Calculated properties

Compound  Case  Theory  Remark  (+1/-1) charge transition level above the VBM of 4H-SiC [eV]
H_i near SiO2/4H-SiC on the polar (0001) and (0001̄) faces (model 3)  2.3 Å into the 4H-SiC from interface 2, the C face, (000-1), of 4H-SiC against SiO2, bonded to 1 C at charge +1, bonded to 3 Si at charge -1  r2SCAN meta-GGA  one site in one model; its depth differs with its charge; the same calculation in HSE06 missed its lab check  1.73